Computed values

According to N12, B1 In3 N3 P1 (space group P3m1, #156) (-2% isotropic strain within the (11-20) plane) has an average volume per atom of 14.2 Å^3/atom.